{"compound": "non-crystalline Ga2O3", "system": "Ga atom (bonded to 5 O at 1.87 to 1.99 Å), no defects, quench #2", "method": "HSE06 on r2SCAN geometries", "remark": "such values missed their lab check; a learned potential made the glass", "NQCC C_Q for Ga-71 [MHz]": -7.8}